Simulation summary

Formula; Case; Theory; Density of electronic states g(E) within roughly 0.2 eV on either side of the Fermi level [states/eV per atom]; Fermi velocity averaged over the Fermi surface [10⁵ m/s]; E(ε) − E(0) [meV per atom]; Shear stress [GPa]
damiaoite (PtIn2); applied [110]–[001] shear of +1.5%; r²SCAN+SOC; 0.369; 11.34; 0.575; 0.508